Simulation summary

SrMgIn4Pd2 in Immm was studied in r2SCAN, where its average distance from In to its 2 nearest neighbors equals 2.772 Å.
Ga2InSr6Si3 in C2 was studied in r2SCAN, where its average distance from In to its 2 nearest neighbors equals 2.738 Å and its average distance from Ga to its 2 nearest neighbors equals 2.584 Å.